Within transition-state theory on HSE06//r2SCAN+rVV10 with r2SCAN+rVV10's prefactor, a single Cr adatom on Si(111), with one H on each top Si atom (remark: the same calculation in r2SCAN+rVV10 missed its lab check on barriers; the program warned about an electronic state; may depend on the cell and k-mesh; only a scale, as the barrier is under 3 kT) is found to have a hopping rate per path in the easiest direction at 250 °C of 1.8e+11 s⁻¹ and a hopping rate per path in the easiest direction at 400 °C of 3.1e+11 s⁻¹.

An ordered monolayer of the carboxylic acid C13H26O2 (R-COOH → RCOO* + ½ H2, R = dodecyl) on bare Au(111) (4.58 molecules per nm², 1 per cell) was studied in rev-vdW-DF2 (remark: this kind of calculation missed its lab check; such tilts were far too large; without the herringbone reconstruction), where its chain tilt θ_t away from the perpendicular to the surface equals 38 degrees.

An O atom (bonded to 3 In and 1 Zn; 2.65 Å from the defect) at an O vacancy holding one H (charge -1; as H on metal; the missing O was bonded to 2 In, 1 Ga and 1 Zn; nearest metals In at 1.5 Å, In at 1.8 Å, In at 2.6 Å, In at 2.8 Å and Ga at 3.4 Å) in non-crystalline In–Ga–Zn oxide with [In]:[Ga]:[Zn] = 2:3:1 was studied in HSE06 on r2SCAN geometries (remark: such values missed their lab check; a learned potential made the glass; metals trap two of the electrons, and in HSE06 such forms are almost never as stable as charge +1), where its oxygen-17 quadrupolar coupling C_Q equals -3.42 MHz.

Within HSE06 on r2SCAN+rVV10 geometries, Ce-substituted Pca2₁ HfO2, 6.25% of cation sites ((111) film at +2% biaxial strain, one quasi-random Hf30Ce2O64 cell, uniform polarization reversal with the polar and spacer layers swapping roles) (remark: another path to the same state is lower) is found to have a calculated E_gap (at the transition state) of 4.10 eV.